First-principles data

fluorinated bixbyite In2O3(111), with 3.4 F per nm², reaction InI* + F* + HI(g) → InI2* + HF(g) at a top In atom (originally bonded to 3 O and 3 F), 1.78 nm² cell; rev-vdW-DF2//r²SCAN+rVV10 (remark: not checked against measurements; a state may be metastable); ligand-uptake reaction energy -0.37 eV
amorphous-phase SiO2, θ(F) = 4.1 nm⁻², reaction Si* + F* + SiCl4(g) → SiCl* + SiFCl3(g) at a top Si atom (originally bonded to 3 O and 1 F), 1.45 nm² cell; HSE06-D3(BJ)//r²SCAN+rVV10 (remark: not checked against measurements; one patch of a glass that a learned potential made); ligand-uptake reaction energy 0.03 eV
amorphous-phase Al2O3, θ(F) = 7.2 nm⁻², reaction AlI* + F* + SiI4(g) → AlI2* + SiFI3(g) at a top Al atom (originally bonded to 2 O and 2 F), 1.11 nm² cell; HSE06-D3(BJ)//r²SCAN+rVV10 (remark: not checked against measurements; a state may be metastable; one patch of a glass that a learned potential made; the surface is metastable, as it has a lower form); ligand-uptake reaction energy -0.17 eV
fluorinated wurtzite ZnO(10-10) with 11.9 F/nm², reaction Zn* + F* + Al(CH3)3(g) → Zn(CH3)* + AlF(CH3)2(g) at a top Zn atom (originally bonded to 4 F and 1 O), 1.34 nm² cell; rev-vdW-DF2//r²SCAN+rVV10 (remark: not checked against measurements; the surface is metastable, as it has a lower form); ligand-uptake reaction energy -0.83 eV
α-AlF3(11-20), reaction AlCl2* + F* + SiCl4(g) → AlCl3* + SiFCl3(g) at a top Al atom (originally bonded to 5 F), 1.39 nm² cell; HSE06-D3(BJ)//r²SCAN+rVV10 (remark: not checked against measurements; a state may be metastable); ligand-uptake reaction energy 0.42 eV
(10-14) CoCl2 surface, reaction Co(hfac)* + Cl* + Hhfac(g) → Co(hfac)2* + HCl(g) at a top Co atom (originally bonded to 5 Cl), 1.49 nm² cell; rev-vdW-DF2//r²SCAN+rVV10 (remark: not checked against measurements; crowded by its periodic images); ligand-uptake reaction energy 0.16 eV
β-phase ZrF4(-111), reaction Zr(OCH3)* + F* + CH3OH(g) → Zr(OCH3)2* + HF(g) at a top Zr atom (originally bonded to 6 F), 1.80 nm² cell; RPBE//r²SCAN+rVV10 (remark: not checked against measurements); ligand-uptake reaction energy 0.75 eV
fluorinated β-Ga2O3(010) with 11.6 F/nm², reaction Ga(acnac)* + F* + Hacnac(g) → Ga(acnac)2* + HF(g) (acnac = 4-iminopent-2-en-2-olate) at a top Ga atom (originally bonded to 3 F and 2 O), 1.37 nm² cell; RPBE//r²SCAN+rVV10 (remark: not checked against measurements; a state may be metastable; the surface is metastable, as it has a lower form); ligand-uptake reaction energy 0.92 eV
(100) HfF4 surface, reaction Hf(HCOO)* + F* + HCOOH(g) → Hf(HCOO)2* + HF(g) at a top Hf atom (originally bonded to 6 F), 1.52 nm² cell; r²SCAN+rVV10 (remark: not checked against measurements); ligand-uptake reaction energy -0.23 eV
(100) AgCl surface, reaction Ag(NH3)* + NH3(g) → Ag(NH3)2* at a top Ag atom (originally bonded to 4 Cl), 1.81 nm² cell; HSE06-D3(BJ)//r²SCAN+rVV10 (remark: not checked against measurements; a state is an ion pair, not a neutral adsorbed molecule; a state may be metastable; the whole slab distorted, so it may not be the real surface); ligand-uptake reaction energy -0.62 eV
F-covered monoclinic HfO2(-111), 18.3 F atoms/nm², reaction Hf(acac)3* + F* + Hacac(g) → Hf(acac)4* + HF(g) at a top Hf atom (originally bonded to already come out onto the surface, 6.3 Å from its site, and has 6 F), in a rebuilt form of the surface, 1.31 nm² cell; HSE06-D3(BJ)//r²SCAN+rVV10 (remark: not checked against measurements; a state may be metastable; crowded by its periodic images; the surface has many rebuilt forms, and lower ones may exist; the surface is metastable, as it has a lower form); ligand-uptake reaction energy 0.71 eV
clean a-HfO2, reaction Hf(CF3COO)* + CF3COOH(g) → Hf(CF3COO)2* + H* (on O) at a top Hf atom (originally bonded to 5 O), 1.19 nm² cell; rev-vdW-DF2//r²SCAN+rVV10 (remark: not checked against measurements; a state may be metastable; one patch of a glass that a learned potential made); ligand-uptake reaction energy -1.90 eV